Simulation summary

monoclinic Bi2Sb2Se3Te3 (Cm, #8) (at p = 4.5 GPa) was studied in PBE+D3(BJ), where its longest Bi bond length in the first coordination shell equals 3.189 Å and its relative volume change equals -8.282 %.
Within RPBE, a nanosheet of Pd2SeTe is found to have a N(E) within ~0.2 eV of EF of 1.033 states/eV per atom.